gas-phase reaction Co(MeCp)2 + H2O → Co(MeCp)(OH) + MeCpH by ωB97M-V//PBE0-D3(BJ) (remark: not checked against measurements; a ground state's spin is unsure; the products need a change of spin; the barrier from the reactants' complex may be much higher) => single-step enthalpy barrier at 298 K from separated reactants 115.2 kJ mol⁻¹, GTS − ΣG(separated reactants) at 298 K and 1 bar, one step 157 kJ mol⁻¹, GTS − ΣG(separated reactants) at 500 K and 1 bar, one step 188 kJ mol⁻¹, GTS − ΣG(separated reactants) at 700 K and 1 bar, one step 219 kJ mol⁻¹
gas-phase silylation reaction Ti(N(CH3)2)4 + SiH4 → Ti(N(CH3)2)3(SiH3) + HN(CH3)2 by PW6B95-D3(BJ)//ωB97X-D3(BJ) (remark: not checked against measurements) => enthalpy barrier at 298 K with respect to the free reactants on the singlet potential energy surface 114.1 kJ mol⁻¹